With HSE06-D3//r²SCAN+rVV10, we obtain for SiH4 on clean β-Si3N4(10-10) (coverage 0.76 per nm², reacted: split into SiH3 (on N) and H (on Si), 1 Si-H bond opened) (remark: not checked against measurements; other products may be lower) a reactive chemisorption energy, gas-phase reference (negative = exothermic) of -3.82 eV.

With rev-vdW-DF2, we obtain for N2O adsorbed on bare θ-TaN(0001), ending in Ta (coverage 1.12 per nm², reacted: split into N2 (on Ta) and O (on Ta), 1 N-O bond opened) (remark: the same calculation in r2SCAN+rVV10 missed its lab check; the surface is metastable, as it has a lower form; other products may be lower) a reactive chemisorption energy, gas-phase reference (negative = exothermic) of -8.44 eV.

Calculations on SiH4 on an otherwise clean Ru(10-10) surface (coverage 1.09 per nm², reacted: split into SiH (on Ru) and 3 × H (on Ru), 3 Si-H bonds opened) with rev-vdW-DF2 (remark: the same calculation in r2SCAN+rVV10 missed its lab check) yield a reactive chemisorption energy, gas-phase reference (negative = exothermic) of -3.80 eV.

With RPBE-D3//r²SCAN+rVV10, we obtain for GaMe3 adsorbed on bare AlN(10-10) (coverage 1.08 per nm², reacted: split into GaCH3 (on Al and N) and 2 × CH3 (on Al), 2 Ga-C bonds opened) (remark: not checked against measurements; other products may be lower) a reactive chemisorption energy, gas-phase reference (negative = exothermic) of -2.36 eV.

With r²SCAN+rVV10, we obtain for TMIn adsorbed on the clean Ni(111) surface (coverage 1.20 per nm², reacted: split into InCH3 (on Ni) and 2 × CH3 (on Ni), 2 In-C bonds opened) (remark: this method missed its lab check; other products may be lower) a reactive chemisorption energy, gas-phase reference (negative = exothermic) of -3.27 eV.

With HSE06-D3//r²SCAN+rVV10, we obtain for CF2/Si(100)-(2×1)-H (one H bonded to each dimer atom) (coverage 0.85 per nm², reacted: CHF2 (with H from the surface, on Si)) (remark: not checked against measurements; other products may be lower) a reactive chemisorption energy, gas-phase reference (negative = exothermic) of -2.76 eV.

With ωB97M-V//r²SCAN+rVV10, we obtain for NO on α-cristobalite SiO2(101) with 2.4 trimethylsiloxy and 2.4 OH groups per nm² (coverage 0.61 per nm², reacted: CH3NO (with CH3 from the surface, on Si)) (remark: not checked against measurements; one of several forms of this termination; other products may be lower) a reactive chemisorption energy, gas-phase reference (negative = exothermic) of -0.94 eV.

Calculations on SiCl4 adsorbed on bare diamond(100), with symmetric dimers (2×1) (coverage 0.99 per nm², reacted: split into SiCl3 (on C) and Cl (on C), 1 Si-Cl bond opened) with ωB97M-V//r²SCAN+rVV10 (remark: the same calculation in r2SCAN+rVV10 missed its lab check; other products may be lower) yield a reactive chemisorption energy, gas-phase reference (negative = exothermic) of -2.28 eV.

Calculations on AlMeCl2 adsorbed on bare C54-TiSi2(001) (coverage 0.64 per nm², reacted: 2 of its Cl on 1 Ti, its Al on 2 Si and 2 Ti, its C on 1 Ti, 1 of its H on 1 Ti, inserted into a surface bond, and in the surface 2 Si-Si and 2 Si-Ti bonds opened and 1 Si-Ti and 1 Si-Si bonds formed) with optB88-vdW (remark: not checked against measurements; the thin slab distorts; counts from the monomer, though the vapour can be largely dimers; the surface is metastable, as it has a lower form; other products may be lower) yield a reactive chemisorption energy, gas-phase reference (negative = exothermic) of -2.63 eV.

Calculations on SiH2I2 adsorbed on fluorinated β-Ga2O3(010), with 2.9 terminal F and 8.7 bridging F per nm² (coverage 0.73 per nm², reacted: split into SiH2FI (with F from the surface, on Ga) and I (on Ga), 1 I-Si bond opened) with rev-vdW-DF2//r²SCAN+rVV10 (remark: not checked against measurements; the surface is metastable, as it has a lower form; other products may be lower) yield a reactive chemisorption energy, gas-phase reference (negative = exothermic) of -1.85 eV.

Calculations on HNMe2 adsorbed on hydroxylated anatase TiO2(001), with 4.7 terminal OH per nm² (coverage 0.78 per nm², reacted: C2H8N (with H from the surface, unbound)) with ωB97M-V//r²SCAN+rVV10 (remark: not checked against measurements; the real surface's reconstruction is left out; other products may be lower) yield a reactive chemisorption energy, gas-phase reference (negative = exothermic) of -1.24 eV.

Calculations on bare m-HfO2(-111) with adsorbed ClF3 (coverage 0.76 per nm², reacted: split into FCl (on O) and 2 × F (on Hf), 2 Cl-F bonds opened) with HSE06-D3//r²SCAN+rVV10 (remark: not checked against measurements; other products may be lower) yield a reactive chemisorption energy, gas-phase reference (negative = exothermic) of -3.77 eV.